Relaxed structures from a DFT study of O on S's site next to Se on S's site in MoS2 (P63/mmc); 2H polytype, at the measured lattice

They can include metastable forms, forms that only their symmetry keeps from distorting, and reference structures, such as a clean host or a free molecule. Many lattices were held, and may come from another functional. Learned potentials proposed many of the starting structures, and made any amorphous part.

A supercell with the defect (24 Mo, 1 O, 46 S and 1 Se atoms), relaxed in r2SCAN:
72
Lattice="0 10.9777 0 9.507 -5.4889 0 -3.169 0 -12.324" pbc="T T T"
Se 3.231 -1.831 -10.948
S 1.567 0.925 -10.802
S 4.785 0.87 -10.786
S -1.619 0.954 -10.786
S 6.336 3.643 -10.797
S -0.059 3.657 -10.785
S 3.168 3.652 -10.802
S -1.611 6.344 -10.784
S 1.584 6.389 -10.802
S 4.792 6.426 -10.787
S -0.015 9.141 -10.806
O 6.349 -1.836 -10.287
Mo 1.573 -0.909 -9.261
Mo 3.168 1.814 -9.252
Mo -0.005 7.301 -9.253
Mo 6.337 -3.594 -9.201
Mo 4.833 -0.951 -9.209
Mo -0.017 1.832 -9.236
Mo 6.339 1.814 -9.234
Mo -1.645 4.529 -9.198
Mo 1.572 4.566 -9.25
Mo 4.76 4.568 -9.247
Mo 3.179 7.297 -9.248
Mo -1.597 10.062 -9.248
S 3.174 -1.825 -7.724
S -1.602 0.909 -7.685
S 1.581 0.909 -7.696
S 4.746 0.895 -7.687
S 3.166 3.648 -7.702
S -0.007 3.664 -7.683
S 6.337 3.652 -7.69
S -1.575 6.384 -7.685
S 1.584 6.396 -7.697
S 4.766 6.396 -7.687
S -0.001 9.14 -7.705
S 6.338 -1.838 -7.559
S 6.34 -3.653 -4.628
S 1.586 -0.907 -4.631
S 4.753 -0.906 -4.628
S 7.925 -0.905 -4.632
S 0.003 1.835 -4.634
S 3.171 1.838 -4.631
S 6.34 1.839 -4.631
S 1.589 4.583 -4.634
S 4.755 4.582 -4.63
S 7.925 4.581 -4.63
S 0.003 7.327 -4.631
S 3.171 7.327 -4.631
Mo 7.928 -4.567 -3.077
Mo 3.17 -1.823 -3.076
Mo 6.342 -1.821 -3.077
Mo 1.587 0.923 -3.077
Mo 4.756 0.925 -3.077
Mo 7.926 0.924 -3.078
Mo 0.005 3.666 -3.084
Mo 3.171 3.667 -3.076
Mo 6.341 3.668 -3.076
Mo 1.587 6.41 -3.077
Mo 4.755 6.41 -3.076
Mo 0.003 9.156 -3.077
S 6.342 -3.655 -1.527
S 1.585 -0.906 -1.523
S 4.753 -0.906 -1.526
S 7.934 -0.907 -1.529
S 0.003 1.842 -1.524
S 3.169 1.838 -1.523
S 6.341 1.837 -1.523
S 1.582 4.579 -1.524
S 4.754 4.581 -1.522
S 7.926 4.582 -1.523
S 0.003 7.325 -1.523
S 3.169 7.324 -1.523

A supercell with the defect (24 Mo, 1 O, 46 S and 1 Se atoms), relaxed in HSE06:
72
Lattice="0 10.9777 0 9.507 -5.4889 0 -3.169 0 -12.324" pbc="T T T"
Se 3.227 -1.832 -10.932
S 1.567 0.925 -10.787
S 4.784 0.872 -10.771
S -1.618 0.951 -10.77
S 6.336 3.643 -10.781
S -0.057 3.656 -10.769
S 3.168 3.652 -10.784
S -1.61 6.346 -10.767
S 1.583 6.389 -10.787
S 4.791 6.424 -10.772
S -0.016 9.141 -10.788
O 6.35 -1.836 -10.277
Mo 1.573 -0.908 -9.261
Mo 3.167 1.813 -9.252
Mo -0.004 7.301 -9.252
Mo 6.337 -3.592 -9.204
Mo 4.836 -0.952 -9.214
Mo -0.017 1.832 -9.237
Mo 6.339 1.814 -9.234
Mo -1.647 4.528 -9.201
Mo 1.572 4.567 -9.249
Mo 4.76 4.568 -9.246
Mo 3.179 7.296 -9.249
Mo -1.598 10.062 -9.248
S 3.177 -1.825 -7.743
S -1.604 0.911 -7.702
S 1.58 0.909 -7.712
S 4.746 0.892 -7.705
S 3.166 3.648 -7.718
S -0.01 3.665 -7.7
S 6.337 3.651 -7.705
S -1.576 6.381 -7.702
S 1.585 6.396 -7.713
S 4.768 6.397 -7.705
S -0.001 9.14 -7.721
S 6.338 -1.838 -7.577
S 6.34 -3.653 -4.611
S 1.587 -0.907 -4.614
S 4.754 -0.906 -4.611
S 7.925 -0.905 -4.614
S 0.003 1.835 -4.617
S 3.171 1.838 -4.614
S 6.34 1.839 -4.614
S 1.589 4.583 -4.617
S 4.755 4.582 -4.613
S 7.925 4.582 -4.614
S 0.003 7.327 -4.614
S 3.171 7.327 -4.614
Mo 7.928 -4.567 -3.077
Mo 3.17 -1.823 -3.076
Mo 6.342 -1.821 -3.076
Mo 1.587 0.923 -3.077
Mo 4.756 0.925 -3.076
Mo 7.926 0.924 -3.077
Mo 0.005 3.666 -3.082
Mo 3.171 3.667 -3.076
Mo 6.341 3.668 -3.076
Mo 1.587 6.41 -3.077
Mo 4.755 6.411 -3.076
Mo 0.003 9.155 -3.077
S 6.342 -3.654 -1.541
S 1.586 -0.906 -1.539
S 4.754 -0.906 -1.541
S 7.932 -0.907 -1.544
S 0.004 1.842 -1.54
S 3.169 1.838 -1.539
S 6.341 1.838 -1.539
S 1.583 4.58 -1.54
S 4.755 4.581 -1.538
S 7.926 4.582 -1.539
S 0.003 7.325 -1.539
S 3.169 7.325 -1.539

A supercell with the defect (24 Mo, 1 O, 46 S and 1 Se atoms), relaxed in PBEsol:
72
Lattice="0 10.9777 0 9.507 -5.4889 0 -3.169 0 -12.324" pbc="T T T"
Se 3.223 -1.835 -10.951
S -1.619 0.945 -10.778
S 1.565 0.922 -10.797
S 4.78 0.87 -10.779
S 3.167 3.648 -10.795
S 6.335 3.638 -10.79
S -0.056 3.654 -10.777
S -1.61 6.343 -10.776
S 1.583 6.385 -10.797
S 4.79 6.418 -10.781
S -0.017 9.136 -10.8
O 6.349 -1.84 -10.281
Mo 1.571 -0.913 -9.26
Mo 6.336 -3.597 -9.2
Mo 4.832 -0.956 -9.211
Mo -0.018 1.827 -9.232
Mo 3.166 1.81 -9.25
Mo 6.337 1.81 -9.229
Mo -1.647 4.524 -9.197
Mo 1.572 4.562 -9.246
Mo 4.758 4.564 -9.243
Mo -0.006 7.298 -9.25
Mo 3.177 7.293 -9.246
Mo -1.598 10.058 -9.244
S 3.173 -1.828 -7.729
S -1.604 0.906 -7.685
S 1.579 0.903 -7.697
S 4.744 0.889 -7.689
S 3.164 3.644 -7.701
S 6.335 3.648 -7.689
S -0.008 3.661 -7.683
S -1.576 6.379 -7.685
S 1.584 6.392 -7.698
S 4.765 6.393 -7.689
S -0.001 9.136 -7.706
S 6.336 -1.842 -7.558
S 6.341 -3.649 -4.628
S 1.588 -0.904 -4.63
S 4.755 -0.902 -4.627
S 7.925 -0.901 -4.632
S 0.004 1.839 -4.634
S 3.173 1.842 -4.63
S 6.341 1.843 -4.63
S 1.591 4.587 -4.634
S 4.757 4.587 -4.629
S 7.926 4.585 -4.63
S 0.004 7.331 -4.631
S 3.173 7.331 -4.63
Mo 7.929 -4.563 -3.08
Mo 3.172 -1.818 -3.078
Mo 6.343 -1.817 -3.079
Mo 1.589 0.927 -3.081
Mo 4.757 0.929 -3.078
Mo 7.927 0.928 -3.081
Mo 0.006 3.67 -3.087
Mo 3.173 3.671 -3.08
Mo 6.342 3.672 -3.078
Mo 1.588 6.415 -3.081
Mo 4.757 6.415 -3.078
Mo 0.005 9.159 -3.079
S 6.344 -3.649 -1.531
S 1.587 -0.902 -1.529
S 4.756 -0.902 -1.53
S 7.933 -0.903 -1.535
S 0.005 1.844 -1.532
S 3.17 1.842 -1.529
S 6.343 1.842 -1.529
S 1.585 4.584 -1.532
S 4.756 4.585 -1.528
S 7.927 4.586 -1.529
S 0.004 7.329 -1.529
S 3.17 7.329 -1.528

A supercell with the defect (24 Mo, 1 O, 46 S and 1 Se atoms), relaxed in RPBE:
72
Lattice="0 10.9777 0 9.507 -5.4889 0 -3.169 0 -12.324" pbc="T T T"
Se 3.223 -1.834 -10.968
S -1.618 0.946 -10.8
S 1.567 0.921 -10.816
S 4.78 0.871 -10.801
S 3.167 3.649 -10.815
S 6.336 3.64 -10.81
S -0.055 3.654 -10.8
S -1.609 6.345 -10.798
S 1.583 6.387 -10.816
S 4.789 6.421 -10.802
S -0.016 9.138 -10.818
O 6.348 -1.839 -10.317
Mo 1.572 -0.913 -9.26
Mo 3.167 1.812 -9.253
Mo 1.572 4.563 -9.25
Mo -0.006 7.299 -9.253
Mo 6.336 -3.6 -9.206
Mo 4.828 -0.953 -9.215
Mo -0.016 1.828 -9.238
Mo 6.338 1.812 -9.235
Mo -1.644 4.528 -9.204
Mo 4.758 4.565 -9.248
Mo 3.177 7.294 -9.248
Mo -1.597 10.059 -9.249
S 3.173 -1.828 -7.713
S -1.603 0.907 -7.674
S 1.58 0.906 -7.684
S 4.745 0.892 -7.677
S 3.165 3.646 -7.689
S 6.336 3.649 -7.678
S -0.008 3.661 -7.672
S -1.577 6.381 -7.674
S 1.583 6.393 -7.684
S 4.765 6.393 -7.677
S -0.002 9.137 -7.692
S 6.337 -1.841 -7.556
S 6.341 -3.65 -4.638
S 1.587 -0.904 -4.642
S 4.755 -0.903 -4.639
S 7.926 -0.902 -4.641
S 0.004 1.839 -4.644
S 3.172 1.841 -4.641
S 6.341 1.841 -4.642
S 1.59 4.585 -4.644
S 4.756 4.585 -4.641
S 7.926 4.585 -4.641
S 0.004 7.329 -4.642
S 3.171 7.329 -4.642
Mo 7.93 -4.563 -3.075
Mo 3.171 -1.82 -3.075
Mo 6.343 -1.818 -3.074
Mo 1.588 0.926 -3.075
Mo 4.757 0.928 -3.075
Mo 7.927 0.927 -3.076
Mo 0.006 3.669 -3.08
Mo 3.171 3.67 -3.074
Mo 6.342 3.671 -3.075
Mo 1.588 6.413 -3.075
Mo 4.756 6.414 -3.074
Mo 0.004 9.158 -3.075
S 6.343 -3.652 -1.511
S 1.587 -0.904 -1.509
S 4.754 -0.903 -1.512
S 7.935 -0.905 -1.512
S 0.005 1.845 -1.507
S 3.17 1.841 -1.508
S 6.342 1.84 -1.509
S 1.583 4.582 -1.507
S 4.755 4.584 -1.508
S 7.927 4.585 -1.509
S 0.004 7.328 -1.509
S 3.17 7.327 -1.509
